{"formula": "amorphous Ga-Zn oxide (Ga:Zn = 5:1)", "case": "O vacancy (charge +1; the missing O was bonded to 3 Ga; nearest metals Ga at 1.6 Å, Ga at 2.7 Å, Ga at 2.8 Å, Ga at 3.1 Å and Ga at 3.4 Å)", "xc": "HSE06 on r²SCAN geometries", "remark": "not checked against measurements; a learned potential made the glass; this form is never the stable one in HSE06", "rms EPR linewidth ΔB_rms (whole pattern, In, Ga and H hyperfine structure) [mT]": 162.5, "overall ESR hyperfine broadening from In, Ga and H nuclei (standard deviation σ, single dominant nucleus excluded) [mT]": 4.0, "spin participation number divided by the number of atoms in the cell (N ≈ 170)": 0.017}
{"formula": "surface step CoCl2* + Si* → CoCl* + SiCl* on the (0001) face of cobalt", "xc": "r²SCAN+rVV10//rev-vdW-DF2", "remark": "this method puts whole depositions too far uphill", "ΔE of reaction with adsorbates at infinite separation [eV]": 0.01}